{"compound": "In3Ga3PAs5", "space_group": "#25", "system": "neutral vacancy on the indium sublattice (V_In) (next to 2 As and 2 P), supercell size: 24 atoms, reference: pure elements", "method": "rSCAN", "remark": "doubtful: it includes the strain energy of another functional's geometry", "formation energy [eV]": 3.86}